CdI2-type SiS$_2$ (P$\bar{3}$m1, trigonal) was studied in rev-vdW-DF2, where its exfoliation energy equals 19.13 meV/Å².
Within DFT-r2SCAN, CrNbI$_6$ (R3, rhombohedral) is found to have a density of 4.91 g/cm³, an energy above competing phases of 25 meV/atom and a cohesive energy of 2.80 eV/atom.